* clean Cu2O(111) surface, ordered monolayer of the phosphonic acid C12H11O3P (R-PO(OH)2 → RPO3H* + H*, R = biphenyl-4-yl, H* on a surface anion), grafting density 3.23 molecules/nm², 1 per simulation cell: r2SCAN+rVV10 on rev-vdW-DF2 geometries (remark: not checked against measurements; a non-stoichiometric surface may be more stable; includes a rearrangement of the surface) reaction energy per molecule (from the uncoated surface and the gas, negative if favourable) -3.04 eV
* amorphous SiO2 with 4.1 OH/nm², reaction O-H* + RuO4 → O-RuO3(OH)* at a full inhibitor layer of octylphosphonic acid (bound by OctPO3H2 + OH* → PC8H18O3* + H2O; 4.1 per nm²), less one molecule per cell,, simulation cell cross-section 1.45 nm²: optB88-vdW//r2SCAN+rVV10 (remark: not checked against measurements; an unconfirmed saddle; one patch of a glass that a learned potential made; the reference layer relaxed to a lower form; the slab has a lower form) transition-state energy (relative to the separated reactants) 0.89 eV, activation barrier (from the adsorbed state) 1.48 eV, shift of the transition-state energy by the inhibitor (inhibited less uninhibited surface, each at its best site) 0.36 eV
* gaseous TaH⁺, quartet, cation of: tantalum monohydride: ωB97X-D3(BJ) Hirshfeld charge on the Ta atom 1.05 e, Hirshfeld charge on the H atom -0.05 e, Hirshfeld spin population on the Ta atom 2.99, Hirshfeld spin population on the H atom 0.01
* Si-site-doped SiGe (F-43m) with 8.7×10²⁰ In atoms per cm³ (3.7% of that sublattice), non-SOC calculation, ordered alloy host at its undoped r2SCAN lattice constants, periodic neutral impurity array: HSE06 on r2SCAN geometries (remark: not checked against measurements) band velocity relative to the undoped band's (corrected for the array's band folding, at the Fermi surface) 0.99, spectral weight kept by the unfolded band (at the Fermi surface) 73 %, share of the band on In (at the Fermi surface) 9.4 %, share of the band on the replaced atom before doping (at the Fermi surface) 1.5 %
* alpha-TeO2 (space group P4_12_12), Te-site Sb: HSE06 distance from the Sb atom to its nearest neighbour, O (charge +1) 1.86 Å, displacement of the Sb atom from the lattice site (charge +1) 0.44 Å, distance from the Sb atom to its nearest neighbour, O (charge -1) 1.97 Å, displacement of the Sb atom from the lattice site (charge -1) 0.08 Å
* B4C (space group Cm), P interstitial: r2SCAN (remark: this charge state isn't settled; may be far off, from a poor partition) Bader charge of the P atom (defect charge +3) 1.71 e, Bader charge of the P atom (defect charge +2) -0.23 e, Bader charge of the P atom (defect charge 0) -1.03 e, Bader charge of the P atom (defect charge -1) -1.07 e, Bader charge of the P atom (defect charge -3) -0.75 e
* CH2N(CH2)CHC(CH2)O* fragmentation step giving CH2NCHC(CH2)O* + CH2* on an Cu(111) slab: optB88-vdW//rev-vdW-DF2 (remark: not checked against measurements) reaction energy (each species adsorbed separately) 0.71 eV
* aqueous half-reaction [Cu(CH2N5)(H2O)5]⁺ + e⁻ ⇌ [Cu(CH2N5)(H2O)] + 4 H2O, ligand, in any protonation state: 5-aminotetrazolate: ωB97M-V/C-PCM//B3LYP-D4 with no outer waters and a literature proton hydration energy (remark: the same calculation in ωB97M-V/SMD missed its lab check) standard reduction potential vs SHE 0.78 V
* wurtzite GaN with Zn on 8.33% of the cation sites and Zr on 8.33% of the cation sites, stress-free, one quasi-random Ga40Zn4Zr4N48 cell: HSE06 (remark: not checked against measurements) lattice constant a 3.232 Å, lattice constant c 5.197 Å
* monoclinic HfO2 (space group P2_1/c), Cu interstitial, net magnetization 1 μB (q = +2), 0 μB (q = +1): HISS + one-dimensional multiphonon theory with HSE06 coupling (remark: one vibration describes it poorly; the host also self-traps holes; depends on where the coupling is taken; such values missed their lab check badly, and real capture can be far faster) direct multiphonon capture cross-section at 300 K (hole capture at charge +1) 1.9e-21 cm²
* NbAs (space group I4_1md), freestanding nanowire (growth direction [110], diameter 0.8 nm), periodic Nb7As7 cell of 14 atoms, current parallel to the wire, at 300 K: r2SCAN (remark: not checked against measurements; partly reconstructed from the ideal cut; another spin state competes) ballistic conductance (Fermi level shifted by -0.2 eV) 2.88 G₀, ballistic conductance (Fermi level shifted by -0.1 eV) 2.88 G₀, ballistic conductance (Fermi level shifted by +0.1 eV) 2.99 G₀, ballistic conductance (Fermi level shifted by +0.2 eV) 3.27 G₀
* HfZrO4 (space group Pc), Hf-site Ga, polar orthorhombic phase, Hf and Zr in alternate (001) planes, charge +1, spin 1, about C1 symmetry, nucleus: Zr with 7 O at 2.02 to 2.35 Å, 2.35 Å from the atom with the most spin: r2SCAN on HSE06 geometries (remark: a lower, rearranged state exists; the isotropic part lacks core polarization; in a test radical the isotropic part was over 25% off the all-electron value) axial ⁹¹Zr hyperfine coupling b (A∥ = a + 2b) 0.25 MHz
* tetragonal MgF2, Mg-site As, best-case growth conditions for incorporation, μ_As = 0 eV and μ_Mg = -5.46 eV with the elemental standard states as zero: r2SCAN with HSE06 band edges (remark: not checked against measurements) formation energy with Fermi level at valence band top (charge +1) -2.82 eV, formation energy with Fermi level at valence band top (charge 0) 3.27 eV, formation energy with Fermi level at valence band top (charge -1) 10.78 eV, formation energy with Fermi level at valence band top (charge -2) 18.92 eV, formation energy with Fermi level in mid gap 1.92 eV
* rutile GeO2, O-site S, neutral, defect concentration 1 × 10²⁰ cm⁻³: r2SCAN + T-matrix and Boltzmann transport (remark: this method missed its lab check) mean phonon-defect scattering rate from the force-constant change alone (1.5 THz) 0.74 ns⁻¹, mean phonon-defect scattering rate from the force-constant change alone (2 THz) 2.5 ns⁻¹, mean phonon-defect scattering rate from the force-constant change alone (3 THz) 27 ns⁻¹, mean phonon-defect scattering rate from the force-constant change alone (4 THz) 72 ns⁻¹, mean phonon-defect scattering rate from the force-constant change alone (6 THz) 77 ns⁻¹, mean phonon-defect scattering rate from the force-constant change alone (8 THz) 66 ns⁻¹
* the gas-phase reaction Li(dmae) → Li + dmae, dmae: 2-dimethylaminoethoxo: a collision-limit estimate on PBE0-D3(BJ) (remark: not checked against measurements) log10 of an upper bound on the high-pressure rate constant in s⁻¹ (200 °C) -25.0, log10 of an upper bound on the high-pressure rate constant in s⁻¹ (300 °C) -17.6, log10 of an upper bound on the high-pressure rate constant in s⁻¹ (400 °C) -12.5
* dissociative electron ionisation of isolated Ni(CO)(PF3) (products: Ni(PF3), CO⁺, 2 e⁻): B2GP-PLYP-D3(BJ)//ωB97X-D3(BJ) (remark: not checked against measurements) thermochemical threshold energy at 0 K 16.16 eV
* Si2ON2 (space group Cmc2_1), Pt interstitial: HSE06 (remark: a lower state may be missing; a charge may not be stable; a further charge may be stable; the carriers may be the host's own; this method missed its lab check) lowest stable charge -4 e
* β-Si3N4, Si-site Ge paired with a Si vacancy defect, minimum-energy configuration at every charge state: HSE06 (remark: not checked against measurements) change in formation energy at a hydrostatic volume change of -1.5% (charge -2, Fermi level at the valence band top) 48 meV, change in formation energy at a hydrostatic volume change of +1.5% (charge -2, Fermi level at the valence band top) -68 meV, change in formation energy at -2% biaxial strain in the (001) plane (charge -2, Fermi level at the valence band top) -156 meV, change in formation energy at +2% biaxial strain in the (001) plane (charge -2, Fermi level at the valence band top) -45 meV, change in formation energy at -1% strain under uniaxial stress along [100] in the most favourable orientation (charge -2, Fermi level at the valence band top) -101 meV, change in formation energy at +1% strain under uniaxial stress along [100] in the most favourable orientation (charge -2, Fermi level at the valence band top) -46 meV
* β-Ga2O3 (space group C2/m), Ga-site Li, Ga site, CN = 4 (O), d_avg = 1.84 Å, M = 2 μB (q = 0), 1 μB (q = -1): r2SCAN + one-dimensional multiphonon theory with HSE06 coupling (remark: the carrier changes its orbital on the way; the host also self-traps holes; from an extrapolated curve; near or past the s-wave limit, so it only shows fast capture; such values missed their lab check badly, and real capture can be far faster) direct multiphonon capture cross-section at 300 K (hole capture at charge -1) 1.1e-13 cm²
* low-density a-InGaZnO4 (ρ = 4.75 g/cm³), Ga atom (bonded to 4 O at 1.82 to 1.98 Å), undefected host, quenched structure no. 2: HSE06 on r2SCAN geometries (remark: such values missed their lab check; a learned potential made the glass) quadrupole coupling C_Q of ⁷¹Ga 27.8 MHz
* Cu2Al3 (space group P-3m1), Al self-interstitial, lowest-energy non-dumbbell interstitial found, in an open site: RPBE + dilute-defect thermodynamics (remark: not checked against measurements) effective (Arrhenius) formation energy at 300 °C (stoichiometric crystal) 1.16 eV, effective (Arrhenius) formation energy at 300 °C (0.2 at.% excess Al) 1.16 eV, effective (Arrhenius) formation energy at 300 °C (0.2 at.% excess Cu) 1.17 eV
* S-for-Si substitution at the CSL interface of tetragonal WSi2(110) and WC-type TaN(0001) (Ta-terminated), on the most loosely packed Si site, 0.71 nm²/solute, 4:9 matched surface cells, rotated 0.2°, TaN strained by 3.1%/2.3%: r2SCAN (remark: not checked against measurements; an idealized interface, with no sites tried inside the TaN) segregation energy from a substitutional site in bulk WSi2 (negative if bound) -0.61 eV
* reaction Zr(N(CH3)2)3* → Zr(N(CH3)2)2* + N(CH3)2* on Si-terminated ZrSi2(021) (axes c < a < b): RPBE//rev-vdW-DF2 activation barrier from the adsorbed reactant 0.13 eV
* Mo(110) clean surface, reaction OMe* + H* → MeOH (ligand's removal by adsorbed hydrogen; following MeOH → OMe* + H*), periodic surface cell, 1.12 nm²: r2SCAN+rVV10 H-O distance at the transition state (a bond that the reaction forms) 1.18 Å, H-Mo distance at the transition state (a bond that the reaction breaks, shortest of 3) 2.26 Å, H-Mo distance at the transition state (a bond that the reaction breaks, longest of 3) 4.27 Å, O-Mo distance at the transition state (a bond that the reaction breaks, shortest of 3) 2.24 Å, O-Mo distance at the transition state (a bond that the reaction breaks, longest of 3) 3.56 Å, lower bound on the transition state's imaginary frequency 1143 cm-1